## tetragonal Bi (P4/nmm)
PBE results
remark: doubtful
density of electronic states g(E) within roughly 0.2 eV on either side of the Fermi level: 0.653 states/eV per atom
energy difference ΔE with respect to the Pm-3m phase: -16.54 meV/atom

## trigonal Mn2SSe (P3m1)
MACE-MPA-0 (machine-learned potential) results
V/N: 25.0 Å³/atom

## rhombohedral BaSrPI (R3m)
PBE results
conduction-band effective mass: 0.51 m0

## monoclinic H4FeMnO4 (P2/m)
rVV10 results
remark: not the ground state
V/N: 8.8 Å³/atom